Calculated properties

MACE-MPA-0 (machine-learned potential) predicts that the (101) surface plane of MgLa3Y2 (space group P4/mmm) (10.6 Å thick) has a surface energy of 0.8 J/m².
r2SCAN meta-GGA predicts that the (11-20) surface plane of Mn4GaC2As (space group P-6m2) (4.4 Å thick) (remark: doubtful: it includes the strain energy of another functional's geometry) has a surface energy of 1.6 J/m².
rSCAN predicts that the (100) surface of BaGaAl (space group P4/nmm) (4.4 Å film) (remark: doubtful: it includes the strain energy of another functional's geometry) has a surface energy of 0.7 J/m².
PET-OMat-S (machine-learned potential) gives the (110) surface plane of ScNbP (space group Pnma) (9.4 Å thick) a surface energy of 1.8 J/m².
PET-OMAD-S (machine-learned potential) gives the (11-20) surface plane of LiLuTe2 (space group R-3m) (10.5 Å thick) a surface energy of 0.5 J/m².
HSE06 hybrid DFT gives the (11-20) surface plane of Mg4IrPtIn2 (space group P-6m2) (4.6 Å thick) (remark: doubtful: it includes the strain energy of another functional's geometry) a surface energy of 0.9 J/m².
r2SCAN meta-GGA predicts that the (110) surface of NbW2Mo8 (space group C2/m) (8.3 Å film) has a surface energy of 3.4 J/m².
DFT-LDA predicts that the (100) surface plane of IrPdGe2 (space group Pmn2_1) (5.4 Å thick) (remark: doubtful: it includes the strain energy of another functional's geometry) has a surface energy of 1.8 J/m².
MACE-MPA-0 (machine-learned potential) predicts that the (110) surface plane of Fe3Co2 (space group P4/mmm) (4.0 Å thick) has a surface energy of 2.3 J/m².
PET-MAD-S 1.6 (machine-learned potential) predicts that the (100) surface plane of LaCu2P2 (space group P4/nmm) (8.4 Å thick) has a surface energy of 0.8 J/m².
r2SCAN meta-GGA gives the (100) surface plane of WPt4Cu3 (space group I4/mmm) (9.7 Å thick) a surface energy of 2.3 J/m².
GGA-PBEsol predicts that the (001) surface plane of LaSbO4 (lanthanum orthoantimonate) (space group I4_1/a) (5.8 Å thick) has a surface energy of 0.8 J/m².
HSE06 hybrid DFT gives the (100) surface plane of SrScAs (space group P4/nmm) (19.1 Å thick) (remark: doubtful: it includes the strain energy of another functional's geometry) a surface energy of 0.8 J/m².
HISS gives the (11-20) surface plane of Co3Zn (space group R-3m) (6.3 Å thick) (remark: doubtful: it includes the strain energy of another functional's geometry) a surface energy of 1.7 J/m².
GGA-PBEsol gives the (11-20) surface plane of SnGeSeTe (space group R3m) (4.2 Å thick) a surface energy of 0.3 J/m².
PET-OMat-S (machine-learned potential) predicts that the (101) surface of Pd4As (space group P-421c) (7.6 Å film) has a surface energy of 1.3 J/m².
r2SCAN meta-GGA predicts that the (001) surface of Zr4CuSe4S4 (space group F-43m) (10.4 Å film) has a surface energy of 0.5 J/m².
GGA-PBEsol predicts that the (110) surface plane of Mg3TiNi4 (space group P4/mmm) (6.3 Å thick) has a surface energy of 1.5 J/m².
HSE06 hybrid DFT predicts that the (100) surface plane of Rb2HOBr (space group P2_1/m) (13.1 Å thick) has a surface energy of 0.2 J/m².
SCAN+rVV10 predicts that the (11-20) surface of Ba2AuO2Br (space group R-3m) (6.4 Å film) (remark: doubtful: it includes the strain energy of another functional's geometry) has a surface energy of 0.6 J/m².
MS-B86bl gives the (100) surface plane of Mg4PdAl (space group I422) (13.4 Å thick) a surface energy of 0.9 J/m².
r²SCAN+rVV10 predicts that the (010) surface of Mn2GeO4 (space group Pbam) (4.6 Å film) (remark: not the ground state) has a surface energy of 1.4 J/m².
SCAN gives the (110) surface plane of Ga2PBi (space group I-42d) (6.2 Å thick) (remark: doubtful: it includes the strain energy of another functional's geometry) a surface energy of 0.7 J/m².
vdW-DF-cx predicts that the (110) surface of In2V2O7 (space group C2/m) (15.4 Å film) (remark: doubtful: it includes the strain energy of another functional's geometry) has a surface energy of 0.8 J/m².